First-principles data

When Pd_Li in CdLiRbS2 (space group I-4m2) (substituted fraction x = 1/5) is calculated with HSE12, the calculated HOMO-LUMO gap is 1.681 eV, the total spin magnetic moment of the cell is 1 μ_B and the largest local magnetic moment (spin contribution) is 0.613 μ_B. We ran HSE06 on the (100) facet of CdSnTe4Zn2 (space group I-4) (16.3 Å slab) and found that its ionization energy is 5.52 eV. When neutral V_Se (site 1 of 2) in GeSe6Sn5 (space group C2/m) (36-atom supercell, referenced to the pure elements) is calculated with r2SCAN (remark: doubtful: the cell's symmetry or starting geometry may have kept it from a lower structure), the formation energy is 1.91 eV. When La2Cu2P3 (space group P-1) is calculated with HSE12s, the D(E) averaged from about 0.4 eV below to about 0.4 eV above EF is 0.054 states/eV per atom. We ran r2SCAN on a neutral O interstitial in Ga6N2PAs3 (space group P1) (24-atom cell) and found that its greatest distance moved by any host atom is 0.419 Å. We ran HSE06 on neutral Mg_Cd (site 5 of 6) in Cd6MgSe6Te (space group R3m) (42-atom supercell, referenced to the pure elements) (remark: doubtful: it includes the strain energy of another functional's geometry) and found that its formation energy is -1.30 eV. When the (001) facet of Cr2NiS4 (space group C2/m) (5.1 Å slab) is calculated with r2SCAN (remark: doubtful), the calculated electronic band gap is 0.00 eV. When Al3Y4Zn3 (space group Amm2) is calculated with r2SCAN+SOC, the calculated electronic band gap is 0.00 eV. We ran HSE06 on the (110) surface of Cs2KRhCl6 (space group Fm-3m) (11.2 Å film) and found that its ionization energy is 6.65 eV. We ran r2SCAN on Ti6TaCo5 (space group Immm) and found that its net spin moment is 0.23 μB per atom. When neutral V_Ti in CoGe2Ti (space group P4/nmm) (32-atom supercell, referenced to the pure elements) is calculated with PET-OMAD-S (machine-learned potential), the formation energy is 2.87 eV. We ran HISS+SOC on the (11-20) surface of MgZn3Se3Te (space group R3m) (10.3 Å film) and found that its calculated electronic band gap is 2.81 eV.